Computed values

monoclinic hafnium oxide [No. 14], substitutional tin impurity at the hafnium site complexed with a copper interstitial (Sn<sub>Hf</sub>–Cu<sub>i</sub>), in the q = +3 charge state; r²SCAN (remark: such values missed their lab check); oxygen 1s initial-state core-level shift (CLS) in binding energy with respect to the pristine crystal, for the one atom with the lower value among 2 inequivalent types 3.1 Å from the center of the defect 0.65 eV; O 1s BE shift vs. defect-free bulk in the initial-state approximation (single atom 3.1 Å from the defect centre, higher-valued of 2 environments at this distance) 0.75 eV; O 1s binding energy shift relative to defect-free bulk in the initial-state approximation (single atom 3.4 Å from the defect centre) 0.66 eV; O 1s binding energy shift relative to defect-free bulk in the initial-state approximation (single atom 3.5 Å from the defect centre) 0.82 eV; O 1s binding energy shift relative to defect-free bulk in the initial-state approximation (single atom 3.6 Å from the defect centre) 1.94 eV; O 1s binding energy shift relative to defect-free bulk in the initial-state approximation (single atom 3.7 Å from the defect centre) 0.71 eV